Relaxed structures from a DFT study of RuCp2 adsorbed on bare α-Al2O3(1-102)

They can include metastable forms and reference structures, such as a clean host or a free molecule. Learned potentials proposed many of the starting structures, and made any amorphous part.

A slab (Al60C10H10O90Ru), relaxed in r2SCAN+rVV10 with the first 50 atoms held:
171
Lattice="10.7983 0 0 0.6738 11.2722 0 0 0 30" pbc="T T F"
O 1.942 0.214 5
O 6.597 0.615 5
O 8.556 2.468 5
O 2.412 2.869 5
O 4.371 4.723 5
O 9.026 5.123 5
O 10.985 6.977 5
O 4.841 7.378 5
O 6.8 9.231 5
O 0.657 9.632 5
Al 8.32 0.701 5.405
Al 1.066 1.7 5.405
Al 4.136 2.955 5.405
Al 7.68 3.955 5.405
Al 10.749 5.21 5.405
Al 3.495 6.209 5.405
Al 6.565 7.464 5.405
Al 10.109 8.464 5.405
Al 2.38 9.719 5.405
Al 5.924 10.718 5.405
O 10.227 0.906 5.92
O 4.373 1.151 5.92
O 6.042 3.16 5.92
O 10.987 3.405 5.92
O 1.858 5.415 5.92
O 6.802 5.66 5.92
O 8.472 7.669 5.92
O 2.618 7.914 5.92
O 4.287 9.924 5.92
O 9.231 10.169 5.92
Al 2.884 0.315 6.686
Al 6.163 1.457 6.686
Al 9.498 2.569 6.686
Al 1.978 3.712 6.686
Al 5.314 4.824 6.686
Al 8.592 5.966 6.686
Al 1.129 7.078 6.686
Al 4.408 8.221 6.686
Al 7.743 9.333 6.686
Al 11.021 10.475 6.686
O 7.975 1.323 7.135
O 1.775 1.754 7.135
O 3.791 3.577 7.135
O 8.389 4.008 7.135
O 10.404 5.831 7.135
O 4.204 6.263 7.135
O 6.22 8.086 7.135
O 10.818 8.517 7.135
O 2.035 10.34 7.135
O 6.633 10.772 7.135
O 5.486 1.725 8.413
O 10.095 2.152 8.412
O 1.302 3.98 8.412
O 5.909 4.406 8.413
O 7.914 6.234 8.412
O 1.726 6.66 8.412
O 3.732 8.488 8.413
O 8.338 8.914 8.411
O 10.345 10.743 8.411
O 4.154 11.169 8.412
Al 8.592 0.927 8.803
Al 1.106 2.053 8.804
Al 4.409 3.183 8.804
Al 7.717 4.307 8.804
Al 11.022 5.436 8.804
Al 3.536 6.563 8.805
Al 6.835 7.689 8.804
Al 10.148 8.814 8.803
Al 2.655 9.944 8.804
Al 5.962 11.069 8.804
O 7.096 0.095 9.496
O 1.235 0.346 9.498
O 2.912 2.351 9.497
O 7.847 2.6 9.497
O 9.525 4.605 9.497
O 3.664 4.855 9.499
O 5.34 6.859 9.503
O 10.277 7.108 9.497
O 1.157 9.113 9.495
O 6.09 9.362 9.499
Al 3.041 0.645 10.193
Al 6.35 1.768 10.19
Al 9.655 2.898 10.189
Al 2.168 4.023 10.191
Al 5.467 5.152 10.196
Al 8.779 6.278 10.19
Al 1.289 7.406 10.189
Al 4.596 8.531 10.202
Al 7.898 9.659 10.187
Al 11.21 10.786 10.185
O 4.85 0.544 10.584
O 9.458 0.97 10.58
O 0.666 2.798 10.583
O 5.272 3.224 10.585
O 7.278 5.052 10.583
O 1.089 5.479 10.582
O 3.096 7.309 10.587
O 7.697 7.732 10.582
O 9.708 9.559 10.577
O 3.519 9.989 10.585
O 2.381 0.942 11.864
O 6.968 1.375 11.859
O 8.982 3.196 11.857
O 2.787 3.628 11.86
O 4.799 5.45 11.867
O 9.398 5.881 11.858
O 0.618 7.702 11.858
O 5.202 8.142 11.879
O 7.227 9.96 11.853
O 1.029 10.386 11.851
Al 5.441 0.12 12.308
Al 8.779 1.242 12.302
Al 1.266 2.376 12.306
Al 4.596 3.489 12.311
Al 7.872 4.636 12.307
Al 0.412 5.747 12.306
Al 3.698 6.903 12.318
Al 7.011 7.999 12.307
Al 10.308 9.136 12.296
Al 2.845 10.256 12.308
O 10.568 1.548 13.068
O 4.723 1.787 13.086
O 6.385 3.798 13.076
O 0.533 4.045 13.072
O 2.204 6.055 13.074
O 7.146 6.297 13.072
O 8.822 8.307 13.06
O 2.957 8.555 13.085
O 4.63 10.565 13.093
O 9.58 10.809 13.061
Al 3.084 0.991 13.614
Al 6.625 1.995 13.586
Al 9.694 3.252 13.584
Al 2.436 4.255 13.584
Al 5.508 5.501 13.594
Al 9.051 6.506 13.584
Al 1.324 7.756 13.589
Al 7.953 10.001 13.568
Al 0.668 11.012 13.57
Al 4.865 8.758 13.662
O 6.406 0.219 13.986
O 8.348 2.081 13.993
O 2.201 2.485 13.988
O 4.16 4.328 14.002
O 8.817 4.737 13.992
O 10.774 6.59 13.992
O 4.634 6.982 14.008
O 6.61 8.836 13.983
O 11.244 9.245 13.991
O 2.384 11.108 13.973
H 3.279 9.83 15.368
H 5.863 10.755 15.527
H 1.209 1.693 16.166
H 3.653 2.776 16.237
C 3.953 9.76 16.217
C 5.275 10.318 16.321
C 1.836 1.743 17.043
C 3.152 2.304 17.07
C 3.569 9.297 17.515
Ru 3.26 0.179 17.595
C 5.699 10.175 17.676
H 2.624 8.841 17.769
H 6.653 10.487 18.073
C 1.529 1.267 18.352
C 3.659 2.166 18.398
C 4.646 9.554 18.413
H 0.608 0.795 18.657
H 4.626 2.494 18.745
C 2.656 1.527 19.191
H 4.662 9.319 19.466
H 2.736 1.289 20.24

A slab (Al60C10H10O90Ru), relaxed in r2SCAN+rVV10 with the first 50 atoms held:
171
Lattice="10.7983 0 0 0.6738 11.2722 0 0 0 30" pbc="T T F"
O 1.942 0.214 5
O 6.597 0.615 5
O 8.556 2.468 5
O 2.412 2.869 5
O 4.371 4.723 5
O 9.026 5.123 5
O 10.985 6.977 5
O 4.841 7.378 5
O 6.8 9.231 5
O 0.657 9.632 5
Al 8.32 0.701 5.405
Al 1.066 1.7 5.405
Al 4.136 2.955 5.405
Al 7.68 3.955 5.405
Al 10.749 5.21 5.405
Al 3.495 6.209 5.405
Al 6.565 7.464 5.405
Al 10.109 8.464 5.405
Al 2.38 9.719 5.405
Al 5.924 10.718 5.405
O 10.227 0.906 5.92
O 4.373 1.151 5.92
O 6.042 3.16 5.92
O 10.987 3.405 5.92
O 1.858 5.415 5.92
O 6.802 5.66 5.92
O 8.472 7.669 5.92
O 2.618 7.914 5.92
O 4.287 9.924 5.92
O 9.231 10.169 5.92
Al 2.884 0.315 6.686
Al 6.163 1.457 6.686
Al 9.498 2.569 6.686
Al 1.978 3.712 6.686
Al 5.314 4.824 6.686
Al 8.592 5.966 6.686
Al 1.129 7.078 6.686
Al 4.408 8.221 6.686
Al 7.743 9.333 6.686
Al 11.021 10.475 6.686
O 7.975 1.323 7.135
O 1.775 1.754 7.135
O 3.791 3.577 7.135
O 8.389 4.008 7.135
O 10.404 5.831 7.135
O 4.204 6.263 7.135
O 6.22 8.086 7.135
O 10.818 8.517 7.135
O 2.035 10.34 7.135
O 6.633 10.772 7.135
O 5.486 1.726 8.412
O 10.095 2.151 8.411
O 1.302 3.981 8.413
O 5.909 4.407 8.412
O 7.917 6.234 8.412
O 1.724 6.66 8.413
O 3.731 8.488 8.412
O 8.339 8.915 8.411
O 10.344 10.741 8.412
O 4.154 11.169 8.411
Al 8.593 0.926 8.803
Al 1.106 2.053 8.804
Al 4.409 3.183 8.804
Al 7.72 4.31 8.805
Al 11.02 5.436 8.805
Al 3.534 6.56 8.804
Al 6.839 7.688 8.803
Al 10.147 8.813 8.804
Al 2.652 9.944 8.803
Al 5.963 11.07 8.803
O 7.096 0.096 9.496
O 1.234 0.344 9.497
O 2.912 2.351 9.497
O 7.849 2.599 9.495
O 9.526 4.605 9.501
O 3.663 4.855 9.5
O 5.341 6.858 9.497
O 10.276 7.108 9.5
O 1.156 9.112 9.498
O 6.092 9.363 9.496
Al 3.04 0.644 10.187
Al 6.352 1.77 10.187
Al 9.654 2.897 10.187
Al 2.166 4.026 10.192
Al 5.472 5.152 10.194
Al 8.782 6.278 10.204
Al 1.284 7.404 10.193
Al 4.597 8.53 10.188
Al 7.897 9.66 10.189
Al 11.209 10.782 10.19
O 4.849 0.546 10.581
O 9.458 0.966 10.579
O 0.666 2.798 10.581
O 5.275 3.226 10.583
O 7.28 5.053 10.583
O 1.084 5.48 10.587
O 3.095 7.306 10.583
O 7.702 7.735 10.582
O 9.706 9.559 10.584
O 3.518 9.988 10.58
O 2.368 0.942 11.857
O 6.968 1.371 11.857
O 8.983 3.187 11.853
O 2.789 3.627 11.86
O 4.803 5.447 11.867
O 9.386 5.894 11.88
O 0.612 7.707 11.861
O 5.216 8.132 11.855
O 7.227 9.962 11.857
O 1.028 10.387 11.86
Al 5.444 0.131 12.304
Al 8.78 1.233 12.3
Al 1.262 2.382 12.305
Al 4.604 3.497 12.31
Al 7.888 4.647 12.311
Al 0.388 5.749 12.314
Al 3.693 6.882 12.305
Al 7.033 7.99 12.309
Al 10.294 9.134 12.31
Al 2.838 10.259 12.301
O 10.574 1.541 13.068
O 4.717 1.792 13.073
O 6.389 3.797 13.076
O 0.535 4.041 13.07
O 2.206 6.055 13.071
O 7.141 6.296 13.072
O 8.808 8.313 13.088
O 2.963 8.556 13.068
O 4.627 10.568 13.065
O 9.577 10.806 13.071
Al 3.079 0.998 13.583
Al 6.628 1.998 13.584
Al 9.697 3.236 13.574
Al 2.439 4.253 13.581
Al 5.519 5.504 13.606
Al 1.328 7.755 13.58
Al 4.857 8.766 13.565
Al 7.936 10.017 13.577
Al 0.682 11.009 13.583
Al 9.033 6.5 13.694
O 6.388 0.23 13.995
O 8.351 2.068 13.993
O 2.205 2.483 13.995
O 4.162 4.339 14.005
O 8.822 4.709 13.975
O 10.79 6.582 13.996
O 4.633 6.998 13.997
O 6.576 8.86 13.989
O 11.245 9.24 14.001
O 2.406 11.099 13.994
H 6.458 7.43 15.694
H 9.114 7.902 15.903
C 7.18 6.743 16.102
C 8.604 6.977 16.146
C 6.942 5.432 16.618
H 5.976 4.956 16.711
C 9.218 5.822 16.746
H 10.277 5.687 16.895
C 8.195 4.872 17.017
H 8.341 3.888 17.435
Ru 7.825 6.694 18.166
H 5.956 8.781 18.994
H 8.586 9.362 19.072
C 6.735 8.141 19.377
C 8.129 8.449 19.42
C 6.557 6.834 19.925
H 5.619 6.313 20.031
C 8.813 7.336 19.997
H 9.875 7.264 20.17
C 7.841 6.336 20.309
H 8.039 5.376 20.759

A slab (Al60C10H10O90Ru), relaxed in r2SCAN+rVV10 with the first 50 atoms held:
171
Lattice="10.7983 0 0 0.6738 11.2722 0 0 0 30" pbc="T T F"
O 1.942 0.214 5
O 6.597 0.615 5
O 8.556 2.468 5
O 2.412 2.869 5
O 4.371 4.723 5
O 9.026 5.123 5
O 10.985 6.977 5
O 4.841 7.378 5
O 6.8 9.231 5
O 0.657 9.632 5
Al 8.32 0.701 5.405
Al 1.066 1.7 5.405
Al 4.136 2.955 5.405
Al 7.68 3.955 5.405
Al 10.749 5.21 5.405
Al 3.495 6.209 5.405
Al 6.565 7.464 5.405
Al 10.109 8.464 5.405
Al 2.38 9.719 5.405
Al 5.924 10.718 5.405
O 10.227 0.906 5.92
O 4.373 1.151 5.92
O 6.042 3.16 5.92
O 10.987 3.405 5.92
O 1.858 5.415 5.92
O 6.802 5.66 5.92
O 8.472 7.669 5.92
O 2.618 7.914 5.92
O 4.287 9.924 5.92
O 9.231 10.169 5.92
Al 2.884 0.315 6.686
Al 6.163 1.457 6.686
Al 9.498 2.569 6.686
Al 1.978 3.712 6.686
Al 5.314 4.824 6.686
Al 8.592 5.966 6.686
Al 1.129 7.078 6.686
Al 4.408 8.221 6.686
Al 7.743 9.333 6.686
Al 11.021 10.475 6.686
O 7.975 1.323 7.135
O 1.775 1.754 7.135
O 3.791 3.577 7.135
O 8.389 4.008 7.135
O 10.404 5.831 7.135
O 4.204 6.263 7.135
O 6.22 8.086 7.135
O 10.818 8.517 7.135
O 2.035 10.34 7.135
O 6.633 10.772 7.135
O 5.487 1.725 8.412
O 10.093 2.152 8.412
O 1.302 3.98 8.412
O 5.911 4.406 8.412
O 7.915 6.233 8.412
O 1.724 6.66 8.412
O 3.731 8.487 8.412
O 8.339 8.915 8.411
O 10.344 10.743 8.412
O 4.154 11.169 8.411
Al 8.595 0.931 8.806
Al 1.102 2.053 8.803
Al 4.409 3.182 8.804
Al 7.72 4.305 8.805
Al 11.021 5.434 8.804
Al 3.534 6.56 8.803
Al 6.838 7.69 8.803
Al 10.148 8.815 8.803
Al 2.651 9.943 8.803
Al 5.964 11.071 8.803
O 7.097 0.097 9.497
O 1.233 0.345 9.495
O 2.911 2.351 9.497
O 7.849 2.6 9.504
O 9.525 4.602 9.5
O 3.664 4.854 9.497
O 5.341 6.858 9.498
O 10.276 7.108 9.497
O 1.155 9.113 9.497
O 6.092 9.363 9.497
Al 3.039 0.643 10.186
Al 6.353 1.768 10.194
Al 9.653 2.898 10.207
Al 2.168 4.023 10.19
Al 5.472 5.151 10.192
Al 8.778 6.275 10.19
Al 1.283 7.405 10.19
Al 4.595 8.53 10.188
Al 7.899 9.662 10.188
Al 11.207 10.788 10.19
O 4.849 0.544 10.582
O 9.459 0.972 10.585
O 0.666 2.8 10.582
O 5.272 3.224 10.583
O 7.281 5.047 10.586
O 1.088 5.479 10.584
O 3.092 7.306 10.583
O 7.701 7.734 10.58
O 9.707 9.562 10.581
O 3.516 9.985 10.579
O 2.365 0.936 11.852
O 6.97 1.374 11.863
O 9.001 3.187 11.888
O 2.784 3.633 11.86
O 4.796 5.45 11.861
O 9.4 5.882 11.856
O 0.612 7.705 11.859
O 5.21 8.136 11.86
O 7.227 9.959 11.857
O 1.028 10.385 11.858
Al 5.448 0.126 12.304
Al 8.791 1.259 12.321
Al 1.253 2.381 12.303
Al 4.593 3.492 12.307
Al 7.888 4.615 12.313
Al 0.406 5.738 12.306
Al 3.687 6.888 12.308
Al 7.021 8.005 12.302
Al 10.3 9.146 12.305
Al 2.837 10.25 12.301
O 10.575 1.534 13.078
O 4.716 1.788 13.073
O 6.382 3.798 13.074
O 0.538 4.046 13.088
O 2.196 6.059 13.081
O 7.141 6.306 13.064
O 8.811 8.312 13.068
O 2.961 8.552 13.073
O 4.629 10.561 13.067
O 9.574 10.81 13.074
Al 3.084 0.981 13.569
Al 6.62 1.992 13.59
Al 2.434 4.253 13.594
Al 5.514 5.504 13.583
Al 9.034 6.51 13.572
Al 1.322 7.76 13.581
Al 4.867 8.757 13.587
Al 7.938 10.016 13.585
Al 0.682 11.01 13.585
Al 9.702 3.244 13.707
O 6.38 0.224 13.994
O 8.335 2.074 14.011
O 2.22 2.47 13.972
O 4.16 4.337 13.998
O 8.797 4.75 13.986
O 10.761 6.598 13.991
O 4.631 6.988 13.999
O 6.589 8.846 13.993
O 11.245 9.244 13.996
O 2.407 11.096 13.995
H 0.609 2.567 15.182
H 10.821 5.223 15.599
C 10.854 3.002 16.015
H 3.825 2.858 16.144
C 10.681 4.408 16.295
H 3.5 5.458 16.646
C 3.507 3.267 17.091
C 10.53 2.275 17.207
H 10.58 1.203 17.327
C 3.317 4.659 17.35
Ru 1.411 3.618 17.6
C 10.222 4.523 17.639
H 9.98 5.446 18.143
C 10.14 3.215 18.204
C 3.186 2.546 18.279
H 3.232 1.475 18.403
C 2.871 4.798 18.7
H 9.832 2.979 19.211
H 2.642 5.725 19.201
C 2.791 3.491 19.275
H 2.492 3.262 20.286

A slab (Al60C10H10O90Ru), relaxed in r2SCAN+rVV10 with the first 50 atoms held:
171
Lattice="10.7983 0 0 0.6738 11.2722 0 0 0 30" pbc="T T F"
O 1.942 0.214 5
O 6.597 0.615 5
O 8.556 2.468 5
O 2.412 2.869 5
O 4.371 4.723 5
O 9.026 5.123 5
O 10.985 6.977 5
O 4.841 7.378 5
O 6.8 9.231 5
O 0.657 9.632 5
Al 8.32 0.701 5.405
Al 1.066 1.7 5.405
Al 4.136 2.955 5.405
Al 7.68 3.955 5.405
Al 10.749 5.21 5.405
Al 3.495 6.209 5.405
Al 6.565 7.464 5.405
Al 10.109 8.464 5.405
Al 2.38 9.719 5.405
Al 5.924 10.718 5.405
O 10.227 0.906 5.92
O 4.373 1.151 5.92
O 6.042 3.16 5.92
O 10.987 3.405 5.92
O 1.858 5.415 5.92
O 6.802 5.66 5.92
O 8.472 7.669 5.92
O 2.618 7.914 5.92
O 4.287 9.924 5.92
O 9.231 10.169 5.92
Al 2.884 0.315 6.686
Al 6.163 1.457 6.686
Al 9.498 2.569 6.686
Al 1.978 3.712 6.686
Al 5.314 4.824 6.686
Al 8.592 5.966 6.686
Al 1.129 7.078 6.686
Al 4.408 8.221 6.686
Al 7.743 9.333 6.686
Al 11.021 10.475 6.686
O 7.975 1.323 7.135
O 1.775 1.754 7.135
O 3.791 3.577 7.135
O 8.389 4.008 7.135
O 10.404 5.831 7.135
O 4.204 6.263 7.135
O 6.22 8.086 7.135
O 10.818 8.517 7.135
O 2.035 10.34 7.135
O 6.633 10.772 7.135
O 5.488 1.724 8.412
O 10.094 2.151 8.413
O 1.302 3.979 8.412
O 5.91 4.406 8.411
O 7.916 6.233 8.412
O 1.725 6.661 8.411
O 3.731 8.489 8.412
O 8.339 8.915 8.412
O 10.344 10.744 8.412
O 4.154 11.17 8.412
Al 8.591 0.928 8.805
Al 1.105 2.051 8.804
Al 4.41 3.179 8.803
Al 7.718 4.305 8.804
Al 11.021 5.435 8.803
Al 3.534 6.562 8.803
Al 6.838 7.69 8.803
Al 10.148 8.816 8.804
Al 2.653 9.947 8.805
Al 5.965 11.074 8.806
O 7.097 0.097 9.502
O 1.234 0.346 9.5
O 2.912 2.349 9.498
O 7.847 2.599 9.5
O 9.525 4.603 9.498
O 3.663 4.855 9.496
O 5.34 6.859 9.496
O 10.277 7.108 9.498
O 1.156 9.114 9.497
O 6.093 9.363 9.496
Al 3.044 0.643 10.194
Al 6.353 1.768 10.206
Al 9.654 2.895 10.193
Al 2.168 4.022 10.188
Al 5.468 5.152 10.189
Al 8.78 6.274 10.19
Al 1.285 7.408 10.188
Al 4.597 8.534 10.188
Al 7.899 9.661 10.189
Al 11.208 10.789 10.192
O 4.852 0.544 10.584
O 9.453 0.971 10.587
O 0.666 2.797 10.583
O 5.273 3.227 10.582
O 7.277 5.051 10.583
O 1.089 5.479 10.581
O 3.093 7.309 10.581
O 7.703 7.73 10.58
O 9.709 9.561 10.582
O 3.519 9.989 10.583
O 2.374 0.939 11.866
O 6.955 1.384 11.883
O 8.982 3.199 11.859
O 2.788 3.623 11.856
O 4.797 5.454 11.857
O 9.398 5.878 11.861
O 0.613 7.705 11.858
O 5.213 8.135 11.858
O 7.229 9.952 11.856
O 1.034 10.39 11.86
Al 5.46 0.141 12.316
Al 8.757 1.241 12.315
Al 1.264 2.374 12.305
Al 4.606 3.481 12.31
Al 7.865 4.625 12.309
Al 0.41 5.75 12.302
Al 3.689 6.894 12.304
Al 7.026 7.998 12.302
Al 10.304 9.146 12.306
Al 2.848 10.259 12.31
O 10.577 1.546 13.069
O 4.711 1.786 13.076
O 6.379 3.804 13.083
O 0.534 4.048 13.068
O 2.199 6.059 13.066
O 7.148 6.297 13.072
O 8.819 8.304 13.071
O 2.962 8.555 13.074
O 4.634 10.561 13.077
O 9.579 10.805 13.071
Al 3.088 0.995 13.602
Al 9.699 3.246 13.578
Al 2.43 4.257 13.567
Al 5.506 5.509 13.576
Al 9.052 6.5 13.584
Al 1.323 7.761 13.584
Al 4.873 8.761 13.585
Al 7.942 10 13.579
Al 0.684 11.017 13.581
Al 6.605 1.992 13.704
O 6.393 0.2 13.985
O 8.365 2.073 13.993
O 2.205 2.489 13.999
O 4.149 4.351 13.99
O 8.816 4.73 14.002
O 10.775 6.59 13.995
O 4.632 6.994 13.996
O 6.596 8.832 13.995
O 11.248 9.247 13.996
O 2.407 11.102 14.004
H 4.034 2.9 15.7
H 6.683 3.469 15.774
C 4.794 2.265 16.125
C 6.211 2.546 16.091
C 6.888 1.459 16.749
C 4.623 0.994 16.751
H 3.679 0.495 16.916
H 7.957 1.369 16.862
C 5.909 0.504 17.136
H 6.777 10.834 17.624
Ru 5.53 2.405 18.154
H 3.764 4.631 18.826
H 6.418 5.098 18.837
C 4.518 3.989 19.253
C 5.925 4.237 19.261
C 4.289 2.74 19.906
C 6.566 3.146 19.921
H 3.33 2.272 20.062
H 7.626 3.04 20.089
C 5.555 2.217 20.319
H 5.717 1.289 20.844

A slab (Al60C10H10O90Ru), relaxed in r2SCAN+rVV10 with the first 50 atoms held:
171
Lattice="10.7983 0 0 0.6738 11.2722 0 0 0 30" pbc="T T F"
O 1.942 0.214 5
O 6.597 0.615 5
O 8.556 2.468 5
O 2.412 2.869 5
O 4.371 4.723 5
O 9.026 5.123 5
O 10.985 6.977 5
O 4.841 7.378 5
O 6.8 9.231 5
O 0.657 9.632 5
Al 8.32 0.701 5.405
Al 1.066 1.7 5.405
Al 4.136 2.955 5.405
Al 7.68 3.955 5.405
Al 10.749 5.21 5.405
Al 3.495 6.209 5.405
Al 6.565 7.464 5.405
Al 10.109 8.464 5.405
Al 2.38 9.719 5.405
Al 5.924 10.718 5.405
O 10.227 0.906 5.92
O 4.373 1.151 5.92
O 6.042 3.16 5.92
O 10.987 3.405 5.92
O 1.858 5.415 5.92
O 6.802 5.66 5.92
O 8.472 7.669 5.92
O 2.618 7.914 5.92
O 4.287 9.924 5.92
O 9.231 10.169 5.92
Al 2.884 0.315 6.686
Al 6.163 1.457 6.686
Al 9.498 2.569 6.686
Al 1.978 3.712 6.686
Al 5.314 4.824 6.686
Al 8.592 5.966 6.686
Al 1.129 7.078 6.686
Al 4.408 8.221 6.686
Al 7.743 9.333 6.686
Al 11.021 10.475 6.686
O 7.975 1.323 7.135
O 1.775 1.754 7.135
O 3.791 3.577 7.135
O 8.389 4.008 7.135
O 10.404 5.831 7.135
O 4.204 6.263 7.135
O 6.22 8.086 7.135
O 10.818 8.517 7.135
O 2.035 10.34 7.135
O 6.633 10.772 7.135
O 5.486 1.726 8.412
O 10.095 2.152 8.412
O 1.302 3.979 8.413
O 5.909 4.406 8.413
O 7.915 6.233 8.412
O 1.725 6.66 8.412
O 3.732 8.488 8.412
O 8.338 8.914 8.411
O 10.345 10.743 8.411
O 4.153 11.17 8.412
Al 8.592 0.928 8.803
Al 1.107 2.052 8.805
Al 4.408 3.182 8.804
Al 7.718 4.306 8.804
Al 11.023 5.435 8.804
Al 3.535 6.561 8.804
Al 6.835 7.689 8.804
Al 10.147 8.814 8.803
Al 2.656 9.947 8.805
Al 5.96 11.071 8.803
O 7.096 0.095 9.495
O 1.236 0.346 9.5
O 2.913 2.35 9.499
O 7.848 2.6 9.497
O 9.525 4.604 9.497
O 3.663 4.854 9.5
O 5.34 6.858 9.5
O 10.277 7.108 9.497
O 1.156 9.113 9.494
O 6.091 9.362 9.498
Al 3.04 0.645 10.203
Al 6.351 1.768 10.189
Al 9.659 2.898 10.189
Al 2.167 4.02 10.194
Al 5.466 5.151 10.195
Al 8.78 6.277 10.189
Al 1.287 7.407 10.188
Al 4.594 8.532 10.195
Al 7.896 9.66 10.187
Al 11.21 10.785 10.185
O 4.851 0.545 10.582
O 9.458 0.97 10.579
O 0.669 2.795 10.586
O 5.273 3.224 10.586
O 7.277 5.053 10.584
O 1.089 5.478 10.582
O 3.094 7.308 10.584
O 7.699 7.732 10.582
O 9.705 9.559 10.577
O 3.518 9.989 10.582
O 1.025 10.383 11.85
O 2.389 0.938 11.88
O 6.971 1.374 11.857
O 8.982 3.197 11.857
O 2.789 3.626 11.862
O 4.796 5.451 11.867
O 9.398 5.882 11.859
O 0.615 7.7 11.857
O 5.209 8.134 11.868
O 7.222 9.959 11.855
Al 5.432 0.127 12.309
Al 8.783 1.24 12.301
Al 1.278 2.362 12.314
Al 4.595 3.48 12.314
Al 7.872 4.635 12.307
Al 0.413 5.746 12.306
Al 3.689 6.896 12.312
Al 7.018 7.998 12.306
Al 10.306 9.138 12.295
Al 2.846 10.273 12.311
O 10.568 1.544 13.067
O 4.726 1.786 13.089
O 6.385 3.8 13.076
O 0.532 4.048 13.07
O 2.202 6.054 13.076
O 7.145 6.299 13.076
O 8.815 8.307 13.064
O 2.959 8.554 13.077
O 4.632 10.555 13.071
O 9.577 10.808 13.06
Al 6.628 1.994 13.579
Al 9.699 3.251 13.578
Al 2.434 4.25 13.583
Al 5.505 5.503 13.589
Al 9.053 6.504 13.583
Al 1.324 7.762 13.585
Al 4.862 8.765 13.605
Al 7.949 10.008 13.564
Al 0.671 11.008 13.571
Al 3.088 0.975 13.696
O 6.409 0.223 13.99
O 8.35 2.083 13.994
O 2.191 2.488 13.997
O 4.159 4.331 14.006
O 8.819 4.736 13.994
O 10.775 6.592 13.996
O 4.635 6.992 14.008
O 6.597 8.847 13.997
O 11.234 9.242 13.991
O 2.381 11.087 13.975
H 5.947 10.569 15.697
H 4.239 1.79 15.89
C 3.735 0.863 16.137
C 4.979 10.809 16.102
C 4.004 9.907 16.627
C 2.432 0.763 16.74
H 4.123 8.836 16.728
H 1.748 1.584 16.884
C 2.857 10.664 17.021
H 1.95 10.259 17.444
Ru 3.92 0.071 18.162
H 7.379 10.986 18.965
H 5.688 2.208 19.07
C 5.2 1.31 19.415
C 6.412 11.261 19.358
C 5.443 10.367 19.907
C 3.9 1.235 20.003
H 5.549 9.298 20.005
H 3.238 2.067 20.186
C 4.307 11.137 20.306
H 3.407 10.751 20.76
